First-principles data

Formula  Symmetry  Theory  Modulus of elasticity in shear [GPa]  Elastic modulus (E) [GPa]
Mn3O10Se3  No. 12  DFT-r2SCAN  23  59
Al3Ni4Ti  No. 166  DFT-r2SCAN  66  177
NiBaO2  No. 152  r2SCAN+U  35  92
AlCuPt2  No. 139  r2SCAN+rVV10  84  224
AuCa2O2Cl  No. 166  DFT-r2SCAN  23  62
CuFe3P4O16  No. 6  r2SCAN+U+rVV10  56  130
Th3Si2  No. 127  DFT-r2SCAN  52  132
InLa2O2  No. 139  r2SCAN+rVV10  33  83
AuCa2Si3  No. 191  DFT-r2SCAN  54  130
RaRhAl4  Pmma  DFT-r2SCAN  37  91
Sb3AsTe2  No. 156  r2SCAN+D4  20  50
FeCo3N4  No. 215  DFT-r2SCAN  66  177
MgNiGa  P4/nmm  DFT-PBEsol  17  47
Bi8Zr12CsN8  No. 166  DFT-r2SCAN  20  51
ThYN2  No. 166  r2SCAN+rVV10  104  259
Cu2SrGeSe4  No. 40  r2SCAN+rVV10  26  67